DFT results

With DFT (PBEsol), we obtain for Cs2Al2Se3S in Pm, No. 6 a calculated band gap of 2.87 eV.

Calculations on Mn2Co4AlGe in R-3m, No. 166 with hybrid DFT (HSE06) yield a calculated band gap of 0.00 eV.

With DFT-LDA, we obtain for HgIrLi2 in I4/mmm a calculated band gap of 0.00 eV.

With HISS, we obtain for CClN in Pmmn, No. 59 a calculated band gap of 7.79 eV.